Calculated properties

Crystal; Symmetry; Functional; Remark; Result
Au2ZnGeSe4; No. 82; HSE06 hybrid DFT; doubtful: the gap is so narrow that the bands may be inverted; hole mass (harmonic mean over directions) 0.077 m_e
KYIn2I5Cl; No. 1; DFT (PBEsol); -; "hole mass (harmonic mean over directions) 1.011 m_e; shear modulus (Hill average) 2.73 GPa; Young's modulus (Hill average) 7.60 GPa; highest zone-centre vibration of the computed cell 242.8 cm⁻¹; energy of mixing from KYIn2Cl6 and KYIn2I6 in the R3 structure 1.032 meV/atom; Poisson's ratio (Hill average) 0.394"
KIrS2; P3m1; r2SCAN meta-GGA; -; hole mass (harmonic mean over directions) 1.013 m_e
In2Al5P3As4; R3m; optB88-vdW; -; hole mass (harmonic mean over directions) 0.293 m_e